formula, symmetry, system, theory, remark, result
aqueous In–P oxidation reaction between H2O2 and the In(OH)2(H2O)–PH2 molecular cluster model of InP, -, "1 additional explicit water molecule(s), etchant 1 mol/L, stepwise oxidation", ωB97M-V/SMD//B3LYP-D4, this method missed its lab check; includes the metal's uptake of water; the metal may hold too few waters, electronic energy of the fourth transition state relative to the separated reactants (In-P breaks) -337.6 kJ/mol; electronic energy of the product complex relative to the separated reactants -368.9 kJ/mol
m-HfO2, -, "defect pair of a Nb atom occupying a Hf lattice site and a vacancy on the O sublattice, charge -1, spin 1, on the O site with 4 Hf at a mean 2.20 Å, about C1 symmetry, nucleus: Hf with 7 O at 2.04 to 2.28 Å, 3.32 Å from the atom with the most spin", PBEsol on HSE06 geometries, hardly checked against measurements for such a metal; the isotropic part lacks core polarization, isotropic ¹⁷⁷Hf hyperfine coupling a 6.07 MHz; axial ¹⁷⁷Hf hyperfine coupling b (A∥ = a + 2b) -0.25 MHz
the reaction Pt(MeCp)(CH3)3(g) + 26 O3(g) → Pt(s) + 9 CO2(g) + 26 O2(g) + 8 H2O(g), -, -, ωB97M(2) with measured sublimation enthalpies, the same calculation in ωB97M-V missed its lab check, reaction enthalpy at 298 K -105.65 eV
wurtzite Al0.75Sc0.25N with Ca on 2.08% of the cation sites and O on 2.08% of the anion sites, -, "stress-free, one quasi-random Al35Sc12CaN47O cell, lowest unconstrained path found for polarization reversal in 48 formula units", HSE06 on r²SCAN+rVV10 geometries, not checked against measurements, switching barrier 75.0 meV per formula unit
Ti5Si3, "P6_3/mcm, hexagonal", "N at an interstitial site, NH3 and H2 partial pressures of 1 bar each, compound formation neglected", PBEsol on rescaled r²SCAN geometries, "not checked against measurements; beyond the dilute limit, so only a formal value", log10 of the solubility in N atoms per host atom (100 °C) 43.1; log10 of the solubility in N atoms per host atom (400 °C) 24.1; log10 of the solubility in N atoms per host atom (800 °C) 15.5
Cl diffusion along the coincidence interface of Ir(111) with bcc Ta(110), -, "6:5 surface unit cells, twist angle 19.5°, in-plane strain in Ta of 0.8% and -1.3%", PBEsol, the same calculation in r2SCAN missed its lab check; an idealized interface, energy of the substitutional Cl above the most stable state of Cl there 0.08 eV
glassy In2O3, -, "In atom (bonded to 5 O at 2.06 to 2.20 Å), melt-quench model no. 6, without defects", HSE06 on r²SCAN geometries, "such values missed their lab check, which had only other elements; a learned potential made the glass", quadrupole coupling C_Q of ¹¹⁵In 200 MHz
Al(acac)(CH3)* → Al(CH3)* + acac* on Rh(100), -, acac: acetylacetonate, optB88-vdW//rev-vdW-DF2, this method puts whole depositions too far uphill, reaction energy (each species adsorbed separately) 0.67 eV
non-crystalline In–Ga–Zn oxide with [In]:[Ga]:[Zn] = 3:2:1, -, "Zn atom (bonded to 4 O; 3.44 Å from the defect) at interstitial H (charge +1; as a hydroxyl; nearest metals In at 2.4 Å, In at 2.6 Å, Ga at 3.0 Å, In at 3.1 Å and In at 3.3 Å)", LAK on r²SCAN geometries, such values missed their lab check; a learned potential made the glass, quadrupole coupling C_Q of ⁶⁷Zn -18.3 MHz
"surface reaction CH3CH2CH2C_ads → CH3CH2CHC_ads + H_ads on CoSi2(110), Co/Si termination", -, -, r²SCAN+rVV10//rev-vdW-DF2, not checked against measurements, reaction energy (each species adsorbed separately) 0.53 eV
zinc-blende GaAs, -, "defect pair of Ga on the As site and Li at an interstitial site, charge -1, atom: Li with 7 Ga at 2.43 to 2.94 Å and 3 As at 2.56 Å, part of the defect", PBEsol ΔSCF on r²SCAN geometries, "such values missed their lab check, which had only other elements; one k-point can split like atoms by about 0.3 eV; less sure, as charge may have moved towards the hole", core-level Li 1s binding-energy shift (relative to Li on Ga's site at charge -2) 1.94 eV
a-GaZnO (Ga:Zn = 1:1), -, "Ga atom (bonded to 4 O; 3.82 Å from the defect) at an O vacancy holding two H (charge 0; as two H on metals; the missing O was bonded to 1 Ga and 2 Zn; nearest metals Ga at 1.8 Å, Zn at 2.0 Å, Zn at 2.1 Å, Zn at 2.8 Å and Zn at 3.7 Å)", r2SCAN, not checked against measurements; a learned potential made the glass; with the core hole its sign may differ, initial-state Ga 1s binding-energy shift (relative to its element's mean in the defect-free film) 0.40 eV; initial-state Ga 1s binding-energy shift (relative to the same atom without the defect) 0.16 eV